DFT results

formula & symmetry & system & theory & remark & result \\
\hline
ordered Ta0.5Nb0.5P & #25 & +0.75% biaxial strain in the (010) plane & PET-OMat-S (machine-learned potential) & - & softest optical mode frequency at q = 0 (negative if unstable) 78.83 cm^-1 \\
VTaSi2 & #10 & - & PET-OMAD-S (machine-learned potential) & without LO-TO splitting & highest optical phonon frequency at Γ 413 cm^-1 \\
rhodium aluminide (RhAl) & #123 & - & LDA & - & calculated band gap Eg 0.00 eV \\
Hf2CoZnGe2 & P3m1 & - & MACE-MPA-0 (machine-learned potential) & - & E_f -0.48 eV per atom \\